With r²SCAN+rVV10, we obtain for wurtzite cuprous chloride a density of 4.37 g/cm³, an energy above competing phases of 57 meV/atom and a cohesive energy of 3.28 eV/atom. When CuCl (F-43m) is measured, the cohesive energy is 596 kJ/mol, or 3.09 eV per atom (heats of formation). When CuCl (cubic, F-43m) is measured, the density is 4.14 g/cm³ (298 K).

With r²SCAN, we obtain for hexagonal RbTi<sub>2</sub>W<sub>3</sub>N<sub>6</sub> (rubidium titanium tungsten nitride) in P-6m2 (remark: the magnetic order is undecided) a largest atomic moment of 0.30 μB, a magnetisation of 0.09 T, a size of the spin polarisation at Fermi level of 8 % and a lead of parallel spins over the best other order of 0.0 meV per magnetic atom.

With r²SCAN, we obtain for trigonal Sc<sub>8</sub>InSe<sub>3</sub>S<sub>9</sub> in P-3m1 a magnetic moment of 0.00 μB per atom.

Calculations on tetragonal BaBeS<sub>2</sub> (barium beryllium sulfide) in I-42d with HSEsol yield a calculated band gap of 2.85 eV.

Calculations on monoclinic Ca<sub>4</sub>SnSe<sub>4</sub>S in C2/m with r²SCAN yield a shear modulus of 34 GPa and a Young's modulus of 85 GPa.

Calculations on Sn(PO4)F in P4/n with r²SCAN yield a formation energy of -2.29 eV per atom.

Calculations on W2TeSe3 in P-6m2 with DD-RSH-CAM with spin-orbit coupling yield a calculated band gap of 0.91 eV.

Calculations on trigonal Sc<sub>6</sub>Ge<sub>7</sub>Br<sub>14</sub>Cl<sub>18</sub> in P3 with r²SCAN+rVV10 yield a calculated band gap of 2.54 eV.